DFT results

tetragonal Rb2SI4 (I4/mmm) by r2SCAN → mean atomic volume 46.6 Å3/atom
Ca2CrO3Cl (P4/nmm) by rVV10 → bulk modulus B_0 83 GPa
rhombohedral indium gallium zinc oxide (InGaZnO4) (R3m), biaxially strained by +1.5% in the (11-20) plane by r2SCAN → mean atomic volume 11.9 Å3/atom
orthorhombic LaYScGaC (Pmmm), biaxially strained by -0.8% in the (001) plane by r2SCAN → near-Fermi-level density of states (DOS, window half-width ≈ 0.4 eV) 0.441 states/eV per atom, strain energy E_s 1.563 meV per atom, average of the two in-plane principal stresses (tension taken as positive) -1.317 GPa
orthorhombic AlTe3 (Cmcm) by r²SCAN+D3(BJ) → near-Fermi-level density of states (DOS, window half-width ≈ 0.2 eV) 0.369 states/eV per atom
tetragonal AgScSiSe4 (I-4) by PBEsol (remark: without LO-TO splitting) → highest Γ-point phonon frequency 413 cm⁻¹
rhombohedral Ba4TiRu3O12 (R-3m) by PBEsol (remark: doubtful) → mean atomic volume 13.1 Å3/atom
Mg2ScSbO6 (R3) by SevenNet-0 (machine-learned potential) → C44 81.31 GPa, ν_H 0.283, longitudinal sound velocity v_l (polycrystalline) 7.551 km/s, polycrystalline transverse sound velocity 4.152 km/s, Debye temperature Θ_D from the average sound velocity 612.9 K
cubic YRu (Pm-3m) by WC → mean atomic volume 19.1 Å3/atom
orthorhombic Ti3Mo5 (Cmmm) by PBEsol → formation enthalpy -0.09 eV/atom
tetragonal VCu8 (I4/mmm) by PBEsol (remark: not the ground state) → mean atomic volume 11.7 Å3/atom
monoclinic In6Al3GaP10 (Pm), biaxially strained by -1.5% in the (100) plane by GLLB-SC → computed energy band gap 2.03 eV
monoclinic lead(II) zirconate (PbZrO3) (P2_1/m), +2.4% strain along the [010] axis, no transverse cell relaxation by HSE06 → computed energy band gap 3.90 eV
chalcopyrite-type CuPN2 by PBEsol+D3 → mean atomic volume 9.5 Å3/atom
FeTi2Te4 (C2/m) by r2SCAN → Debye temperature Θ_D from the average sound velocity 305.1 K
tetragonal ZnHgSi2P4 (I-4) by PET-OMat-S (machine-learned potential) → C44 61.17 GPa, ν_H 0.253, longitudinal sound velocity v_l (polycrystalline) 5.569 km/s, polycrystalline transverse sound velocity 3.201 km/s, Debye temperature Θ_D from the average sound velocity 386.9 K
orthorhombic Co2Ti3Al3 (Pmmm), in the Co2Cu3Al3 lattice by PBEsol → near-Fermi-level density of states (DOS, window half-width ≈ 0.2 eV) 0.552 states/eV per atom
trigonal Ti2Co3Zn (P-3m1), in the Mn2Co3Zn lattice by PBEsol → computed energy band gap 0.00 eV
tetragonal Ca3Ga2O6 (I4/mmm), +1% axial strain in the [100] direction by TASK → strong-absorption onset (α = 10 μm⁻¹) 5.995 eV, R at 589 nm 8.180 %, refractive index at 589 nm 1.801, imaginary refractive index (589 nm) 0.000, refractive index at 193 nm 2.062, imaginary refractive index (193 nm) 0.187
tetragonal AgCu2GaTe4 (I-42m), biaxially strained by +1% in the (001) plane by HSE06 → computed energy band gap 0.00 eV
rhombohedral Rb2KAu3Bi2 (R-3m), [0001]–[11-20] shear strain: +4.5% by WC → electron effective mass m* 0.39 mₑ
rhombohedral Sr2TiPbO6 (R-3) by r2SCAN → electron effective mass m* 0.46 mₑ
tetragonal LaAuCuGa2 (P4/nmm), biaxially strained by +1% in the (001) plane by r2SCAN (remark: doubtful) → strain energy E_s 1.760 meV per atom
orthorhombic TiTa2NiAl8 (Fmmm), Fmmm configuration, 100% heteroatomic pairs by PBEsol+DMFT → largest screened d-shell local moment in the paramagnetic phase 0.119 μB, maximum short-time (τ = 0) d-shell moment 1.638 μB, mass enhancement factor 1.071
monoclinic Sc2In2P3F3 (C2), -1.5% axial strain in the [010] direction by PET-MAD-S 1.6 (machine-learned potential) → mean atomic volume 20.4 Å3/atom
trigonal MgGeIn2O5 (P3m1) by LDA (VWN) → computed energy band gap 0.93 eV
orthorhombic TaMnRhPt (Pmmm), up-up-down magnetic order by PBEsol → mean nearest-neighbour distance 2.695 Å
rhombohedral KAgC2N2 (R-3m), -3% axial strain in the [1-100] direction by PBEsol (remark: doubtful) → direction-averaged hole mass m_h (harmonic mean) 2.512 mₑ
monoclinic In3GaTe3Se (Cm), -0.75% axial strain in the [010] direction by r2SCAN → mean atomic volume 27.9 Å3/atom
orthorhombic MgHg2Zn3Te6 (Pmm2), at p = 2 GPa by HSE06 → mean atomic volume 30.5 Å3/atom
cubic Li2AuSb (F-43m), -0.75% axial strain in the [110] direction by PBEsol → near-Fermi-level density of states (DOS, window half-width ≈ 0.2 eV) 0.084 states/eV per atom, strain energy E_s 0.165 meV per atom, uniaxial stress (tension positive) -0.367 GPa
tetragonal CaMg2P2 (I4/mmm) by TASK → direction-averaged hole mass m_h (harmonic mean) 0.457 mₑ